First-principles data

## CsCrO4H (space group No. 14)
DFT-r2SCAN results
calculated band gap: 3.15 eV

## Tl6TeO12 (space group No. 148)
DFT-HSE06 results
calculated band gap: 0.81 eV

## ThPm3Rb3Se8 (space group No. 166)
DFT-HSE06 results
remark: 4f levels left out
calculated band gap: 2.75 eV

## PdFr2Cl6 (space group No. 225)
DFT-HSE06 results
calculated band gap: 2.58 eV

## Ga6Ba5O14 (space group No. 36)
DFT-HSE06 results
calculated band gap: 4.57 eV

## CuCaBa2Sb2F14 (space group No. 15)
DFT-HSE06 results
calculated band gap: 4.18 eV

## SrCu3O4 (space group Cmmm)
DFT-HSE06 results
calculated band gap: 2.79 eV

## C7H6N4 (space group No. 14)
DFT-HSE06 results
calculated band gap: 4.18 eV